Simulation summary

PET-OMat-S (machine-learned potential) predicts that a neutral Si vacancy (8-fold site) in PdNiSi2 (space group P21/m) (32-atom cell, from the pure elements) has a formation energy of 1.06 eV.
GGA-PBE predicts that Sc5N4P(001) (space group No. 87) (slab thickness = 4.8 Å) has an ionization energy of 4.24 eV.
optB88-vdW predicts that Co4C (space group No. 221) (remark: doubtful: it includes the strain energy of another functional's geometry) has a formation energy of 0.20 eV atom⁻¹.
GGA-PBEsol predicts that N incorporated on the O sublattice (site 2 of 6) in ZnCuO2 (space group No. 156) (sublattice concentration 1/18) has an average DOS within approximately ±0.4 eV of the Fermi level of 0.764 states/eV per atom.